HSE06 run on intermetallic Y3CuAl3Sn2 (P-62m) finished: bulk modulus = 76 GPa
PBEsol run on Ba4TeSI2 (P2/m) finished: bulk modulus = 31 GPa
PET-OMAD-S (machine-learned potential) run on zircon-type BTaO4 finished: bulk modulus = 280 GPa
PBEsol run on titanium vanadium tungsten nitride (TiV2WN4) (P3m1) finished: bulk modulus = 345 GPa
PBEsol run on Ag2SnSe2Te (Cmc21) finished: bulk modulus = 49 GPa
PET-OMat-S (machine-learned potential) run on BaPtAu4 (Cmmm) finished: bulk modulus = 91 GPa
rVV10 run on Na2ScO6Br (R-3) finished: bulk modulus = 115 GPa
PBEsol run on Al3 As1 P2 (P3m1) finished: bulk modulus = 82 GPa
HSE06 run on titanium indium boride (Ti3InB) (Pm-3m) finished: bulk modulus = 141 GPa
PBEsol run on Mg1 Si1 Te4 Tl2 (I-42m) finished: bulk modulus = 27 GPa
SevenNet-0 (machine-learned potential) run on Ir4NbV3 (I4/mmm) finished: bulk modulus = 271 GPa
PBEsol run on B1 Ga1 In2 P1 Sb3 (Pmm2) finished: bulk modulus = 60 GPa
PET-MAD-S 1.6 (machine-learned potential) run on potassium palladium phosphide (KPd2P2) (I4/mmm) finished: bulk modulus = 31 GPa
PBEsol run on n = 2 Ruddlesden–Popper Ba3Hf2S7 finished: bulk modulus = 68 GPa
PBEsol run on ordered Sn0.1Si0.9 (I-4) finished: bulk modulus = 86 GPa
EAM (force field) run on intermetallic Mo3Co (Cmmm) (remark: doubtful: it relaxed to a cell whose proportions differ from the given one's by over 8%) finished: bulk modulus = 202 GPa
HSE06 run on C2 O6 Rb1 Sc1 (R-3) finished: bulk modulus = 46 GPa
PBEsol run on CsNbO3 (P4mm) finished: bulk modulus = 69 GPa
PET-OMat-S (machine-learned potential) run on Ag1 C1 N1 Te1 (Pnnm) finished: bulk modulus = 8 GPa
PBEsol run on Li4AgAu3Se4 (C2/m) finished: bulk modulus = 31 GPa
LDA run on Ga3InAs2Sb2 (Pmm2) finished: bulk modulus = 59 GPa
HSE12s run on intermetallic Au3Ag2In (P-6m2) finished: bulk modulus = 95 GPa
PET-MAD-S 1.6 (machine-learned potential) run on Ba1 Se1 Sr1 Te1 (R3m) finished: bulk modulus = 37 GPa
PBEsol run on sodium silver iron bromide (NaAgFeBr4) (P2/m) finished: bulk modulus = 23 GPa
PBEsol run on intermetallic Ru7Co (Fm-3m) finished: bulk modulus = 333 GPa
PBEsol run on Mg2 O1 S5 Sc1 W1 (P1) finished: bulk modulus = 81 GPa
vdW-DF3-opt1 run on intermetallic Cu7Ga (Fm-3m) finished: bulk modulus = 161 GPa
PBEsol run on AuCu5In2 (I4/mmm) finished: bulk modulus = 135 GPa
PBEsol run on ordered Cd0.75Hg0.25F2 (Pm) finished: bulk modulus = 72 GPa
PBEsol run on BeS (P42/mnm) finished: bulk modulus = 89 GPa; vs experiment: BeS (F-43m): bulk modulus 105 GPa
PET-OMAD-S (machine-learned potential) run on rubidium gold lithium selenide (Rb2AuLiSe2) (C2/m) finished: bulk modulus = 14 GPa
MACE-MPA-0 (machine-learned potential) run on Ge7 Si1 Sn4 (P3m1) finished: bulk modulus = 61 GPa